DFT results

Pb7SnSe8 in P4/mmm by PET-OMat-S (machine-learned potential) => V/N 29.8 Å³ per atom
strontium zinc oxide (SrZnO₂) in Pnma, pressurized to 8 GPa by GGA-PBEsol (remark: without LO-TO splitting) => maximum zone-center phonon frequency (no LO-TO splitting) 605 cm-1
potassium lanthanum niobium oxide (KLa₂NbO₆) in C2/m, biaxial ε∥ = +2%, (001) plane by r²SCAN => V/N 16.2 Å³ per atom
titanium tantalum gallium carbide (TiTaGaC) in P3̄m1, biaxially strained by +3% in the (0001) plane, cell otherwise fixed by r²SCAN => average nearest-neighbor distance 2.345 Å, minimum first-shell coordination distance d_min of Ta 2.198 Å, first-shell Ta bond distance (max.) 2.198 Å
cesium gold iodide (Cs₃Au₂I) in P4/mmm by vdW-DF3-opt1 => ΔHf -0.85 eV per atom
tungsten molybdenum carbide (W₃MoC₄) in P6̄m2 by HSE => D(E) averaged from about 0.2 eV below to about 0.2 eV above EF 0.114 states/eV per atom
Al4B2N4AsP in Cm by PET-OMat-S (machine-learned potential) => isotropic shear modulus μ (Hill approximation) 93.22 GPa, Young's modulus (Voigt–Reuss–Hill average) 235.1 GPa, polycrystalline Poisson's ratio ν (Hill average) 0.261, estimated Vickers hardness (empirical correlation) 14.08 GPa, longitudinal sound velocity vl (polycrystalline) 9.098 km s⁻¹, polycrystalline transverse sound velocity 5.175 km s⁻¹
VHfCN in P4/nmm by r²SCAN => D(E) averaged from about 0.2 eV below to about 0.2 eV above EF 0.406 states/eV per atom